Computed values

Within DFT-r2SCAN, fergusonite LuNbO4 [C2/c] (+0.8% uniaxial strain along [100]) is found to have a largest Lu–ligand distance in the first coordination shell of 2.369 angstrom and a mean transverse strain ε$_{trans}$ of -0.314 %.